Computed values

formula, symmetry, system, theory, remark, net magnetization [μB per atom]
TaMn₄Al₃, "P4/mmm, #123", "(110) facet, t_film = 6.3 Å", DFT (r2SCAN), -, 1.48
Co₂PdNi₂, "I4/mmm, #139", "(110) facet, t_film = 7.2 Å", DFT (PBEsol), -, 1.08
NiCu, "R3̄m, #166", "(101̄1) facet, t_film = 8.5 Å", DFT (r2SCAN), -, 0.35
HoRu₂Si₂, "I4/mmm, #139", -, DFT (r2SCAN), -, 0.81
Rb₂NaMnO₄, "P2₁/m, #11", "(010) facet, t_film = 11.9 Å", r2SCAN+rVV10, -, 0.25
ZrNb₂CrC₄, "R3m, #160", "(112̄0) facet, t_film = 6.3 Å", DFT (r2SCAN), doubtful, 0.08
V₃CrSe₈, "R3̄m, #166", -, vdW-DF-C09, -, 0.39
IrNi5Cu2, Immm, -, v2-sregTM, -, 0.22
Tl2MnSnTe4, I-42m, "(100) surface, 12.6 Å film", DFT (PBEsol), not the ground state, 0.62
MnAlB, C2/m, "(010) surface, 4.4 Å film", r2SCAN+rVV10, -, 0.75
CrPS3Te, C2/m, "sheet, 1 layer", r2SCAN+rVV10, -, 0.50
CrRh₅, "P6̄2m, #189", "(101̄0) facet, t_film = 4.0 Å", DFT (r2SCAN), -, 0.30